Task: estimate the HSE03 result for Sr$_2$BiNbO$_6$ (No. 123).
Answer: theoretical band gap 0.00 eV

Q: What does GGA-PBE give for Mg5ZnO6 (C2/m)?
A: The theoretical band gap is 3.62 eV.

Q: What does GW (G₀W₀@LDA) give for macedonite (lead titanate) ([110] axis strained uniaxially by +1.5%)?
A: The theoretical band gap is 3.13 eV.

Task: estimate the HSE result for In3GaP3Sb (Pmm2).
Answer: theoretical band gap 0.57 eV